compound  symmetry  system  theory  result
orthorhombic La5In2Ge  Pbam  -  r²SCAN  E_f -0.6 eV atom⁻¹
β-pyrochlore CsOs2O6  -  (110) surface plane  r2SCAN+rVV10  surface energy 1.0 J/m2
monoclinic Zn7Sb2O12  C2/c  -  r²SCAN  shear modulus of elasticity 60 GPa; Young's modulus E 159 GPa
orthorhombic Ti3Sb4O12  Ccc2  -  derived from HSE06, and from the study of self-trapping (r2SCAN, with the carrier's self-interaction removed), with any spin-orbit correction  calculated bandgap with any SOC correction, minus the depth of the electron polaron level 1.95 eV